crystal, system, functional, min. optical phonon freq. at Γ (imag. as negative) [cm⁻¹]
L12 Ni3In, +2.4% uniaxial deformation along [001], GGA-PBEsol, 125.1